We ran DFT-PBEsol on rhombohedral Mg1 Pb2 Sn1 Te4 (R-3m) and found that its hole conductivity effective mass (directional harmonic mean) is 0.120 mₑ.
We ran rVV10 on Si20H46N2O2Zn2 (P-1) and found that its hole conductivity effective mass (directional harmonic mean) is 1.578 mₑ, its G_VRH is 3.89 GPa, its Young's modulus (Voigt–Reuss–Hill average) is 9.89 GPa and its Hill-averaged Poisson ratio is 0.273.
When urea phase IV (CH4N2O) (under 2 GPa) is calculated with r²SCAN+D3(BJ), the hole conductivity effective mass (directional harmonic mean) is 3.733 mₑ.
We ran rVV10 on monoclinic C20H8S2 (P21/c) (under 2 GPa) (remark: doubtful) and found that its hole conductivity effective mass (directional harmonic mean) is 4.238 mₑ.
We ran DFT (LDA) on orthorhombic F3 P1 (Ama2) (under 4 GPa) (remark: doubtful) and found that its hole conductivity effective mass (directional harmonic mean) is 5.217 mₑ.
We ran SG4 on monoclinic Ba2 Ga1 In1 O5 (Cm) and found that its hole conductivity effective mass (directional harmonic mean) is 3.819 mₑ.
We ran DFT (r2SCAN) on Sr2BiSbO6 (R-3) (at 12 GPa) and found that its hole conductivity effective mass (directional harmonic mean) is 1.031 mₑ.
When triclinic C10H6Se2 (P-1) (under 0.5 GPa) is calculated with r²SCAN+rVV10, the hole conductivity effective mass (directional harmonic mean) is 1.811 mₑ.
When CdI2-type YbI2 is calculated with DFT (LDA) (remark: doubtful), the hole conductivity effective mass (directional harmonic mean) is 5.229 mₑ.
We ran SCC-DFTB (tight binding) on monoclinic C (C2/m) (+1% uniaxial strain parallel to [100]) and found that its hole conductivity effective mass (directional harmonic mean) is 0.720 mₑ. Experiment gives C (diamond, Fd-3m) a hole mass of 1.1 m_e (single crystal, 1e+16 carriers per cm³, 300 K, type IIb, p-type, optical).
When YCuS2 (P3m1) is calculated with OFR2, the hole conductivity effective mass (directional harmonic mean) is 0.616 mₑ.
When trigonal ordered Mg0.25Cd0.25Zn0.5O (P3m1) is calculated with DFT-PBEsol, the hole conductivity effective mass (directional harmonic mean) is 0.605 mₑ.
When rhombohedral Be2 F8 Na2 Sr1 (R-3m) ([11-20], [1-100] shear strain component = +3.6%) is calculated with DFT (r2SCAN) (remark: doubtful), the hole conductivity effective mass (directional harmonic mean) is 4.946 mₑ.
When monoclinic O7 Sb2 Zn2 (C2/m) is calculated with DFT-PBEsol, the hole conductivity effective mass (directional harmonic mean) is 2.657 mₑ.
When monoclinic Cl2 Hg1 Pb2 S2 (C2/m) ((001) in-plane biaxial strain of +2%) is calculated with DFT-PBEsol (remark: doubtful: it relaxed to a cell whose proportions differ from the given one's by over 8%), the hole conductivity effective mass (directional harmonic mean) is 1.599 mₑ, the ΔE vs. the undeformed cell is 4.077 meV per atom and the average of the two in-plane principal stresses (tension taken as positive) is 1.189 GPa.
We ran r²SCAN+D3(BJ) on C6H5N3OTe (P21) (at 6 GPa) and found that its hole conductivity effective mass (directional harmonic mean) is 1.930 mₑ.
When argyrodite Li6PO5Br ((001) biaxial strain, ε∥ = +1.5%, ε⊥ = 0) is calculated with DFT-PBEsol (remark: doubtful), the hole conductivity effective mass (directional harmonic mean) is 2.499 mₑ.
We ran MGGAC on tetragonal ordered Hg0.2Zn0.8S0.6Se0.4 (I-4m2) and found that its hole conductivity effective mass (directional harmonic mean) is 0.475 mₑ.
We ran MVS on Mg2SnS4 (Cmc21) (remark: doubtful) and found that its hole conductivity effective mass (directional harmonic mean) is 0.879 mₑ.
We ran DFT (LDA) on monoclinic C10H10Br2N2Pd (C2/m) ((100) in-plane biaxial strain of -3%) (remark: doubtful) and found that its hole conductivity effective mass (directional harmonic mean) is 2.835 mₑ.
When orthorhombic Ba1 O5 Ti2 (Pnma) (+1.6% uniaxial strain parallel to [010]) is calculated with DFT (r2SCAN), the hole conductivity effective mass (directional harmonic mean) is 3.227 mₑ, the ΔE vs. the undeformed cell is 1.723 meV per atom and the longitudinal stress in uniaxial tension (+) or compression (−) is 2.615 GPa.
When InGa4AlP6 (Pmm2) (+3% uniaxial strain along [001], other dimensions held) is calculated with DFT (r2SCAN), the hole conductivity effective mass (directional harmonic mean) is 0.244 mₑ, the ΔE vs. the undeformed cell is 7.531 meV per atom and the longitudinal stress in uniaxial tension (+) or compression (−) is 3.895 GPa.
When monoclinic O4 Sn3 (P21/c) (+1.5% uniaxial strain parallel to [001]) is calculated with AK13, the hole conductivity effective mass (directional harmonic mean) is 2.280 mₑ.
We ran r²SCAN+D3(BJ) on triclinic C4H5NO4Te (P-1) (remark: doubtful) and found that its hole conductivity effective mass (directional harmonic mean) is 5.097 mₑ.
We ran vdW-DF on MgNbOsAl (F-43m) (remark: doubtful) and found that its hole conductivity effective mass (directional harmonic mean) is 0.517 mₑ.
We ran r²SCAN+D4 on triclinic C4H5BrN2O (P-1) and found that its hole conductivity effective mass (directional harmonic mean) is 3.278 mₑ.
When YAlTa2O8 (I-4) is calculated with DFT (r2SCAN), the hole conductivity effective mass (directional harmonic mean) is 1.911 mₑ.
When monoclinic C3 Ga3 Lu1 (Cc) is calculated with DFT (r2SCAN), the hole conductivity effective mass (directional harmonic mean) is 0.885 mₑ.
We ran rVV10 on triclinic F7 Pb1 Sb1 (P-1) (under 4 GPa) (remark: doubtful) and found that its hole conductivity effective mass (directional harmonic mean) is 2.930 mₑ.
We ran rev-vdW-DF2 on ZrMo2O8 (P-3m1) (+2% uniaxial strain along [11-20], other dimensions held) (remark: doubtful) and found that its hole conductivity effective mass (directional harmonic mean) is 3.240 mₑ.
When tetragonal ordered Zn0.5Cd0.5Te (P-4m2) is calculated with DFT-PBEsol, the hole conductivity effective mass (directional harmonic mean) is 0.161 mₑ.
We ran DFT (r2SCAN) on trigonal Pb3 Se5 Te1 Zn3 (P3m1) and found that its hole conductivity effective mass (directional harmonic mean) is 0.342 mₑ.